1. KNa2LiBr4 (Cmcm): r2SCAN+rVV10 m_e* 0.36 m_e
2. SrPd2F8 (C2/m): r²SCAN m_e* 3.30 m_e
3. C8H20N6S2 (Cc): r2SCAN+rVV10 m_e* 4.20 m_e
4. La4N2Te3 (C2/m): r2SCAN+rVV10 m_e* 0.51 m_e
5. K2CrBr4 (P4/mmm): r2SCAN+U+rVV10 m_e* 7.60 m_e
6. RbK2Cu3Sb2 (R-3m): r2SCAN+rVV10 m_e* 0.39 m_e
7. FrTlS (Pnma): r2SCAN+rVV10 m_e* 0.45 m_e
8. K2LiAlBi2 (Ibam): r2SCAN+rVV10 m_e* 0.65 m_e
9. Na6Pb3P4S16 (R3m): r²SCAN m_e* 1.70 m_e
10. C17H16O3 (P21): r2SCAN+rVV10 m_e* 2.50 m_e
11. Rb2Pa2S5 (Cmce): r2SCAN+rVV10 m_e* 7.60 m_e
12. NaSrAlH6 (F-43m): r²SCAN m_e* 0.55 m_e
13. ordered K0.5Li0.5I (Cmcm): r2SCAN+rVV10 m_e* 0.34 m_e
14. HoAl3(BO3)4 (R32): r²SCAN m_e* 2.90 m_e
15. C8H16CuN2O5 (Pmmn): r2SCAN+rVV10 m_e* 27.00 m_e
16. Cs3Y3ZrS8 (R-3m): r2SCAN+rVV10 m_e* 0.66 m_e